Simulation summary

LaZr2Ir2 [I4/mmm], at 1 GPa by DFT-HSE06 => DOS near E_F (about ±0.2 eV) 0.620 states/eV per atom
B2 Be1 C2 [#58] by DFT-HSE06 => calculated smallest valence-to-conduction band gap at the same k-point 2.642 eV